Crystal; Theory; Computed direct band gap [eV]
stannite-type FeCu2GeSe4; r2SCAN meta-GGA; 0.74